First-principles data

LAK predicts that Hf₂NbSe₃Te₃ [P3m1] (-2% biaxial strain in the (0001) plane) has an average DOS within approximately ±0.2 eV of the Fermi level of 0.404 states/eV per atom. HSE06 hybrid DFT gives Hf3Pd2In3 [P-62m] an average DOS within approximately ±0.2 eV of the Fermi level of 0.414 states/eV per atom. r2SCAN meta-GGA gives VCu₂Ge [I4/mmm] (-2% uniaxial strain along [110]) a volume per atom of 12.8 Å3/atom. PBE0@PBE gives ordered AlP₀.₅As₀.₅ [P-4m2] a theoretical electronic band gap of 2.77 eV.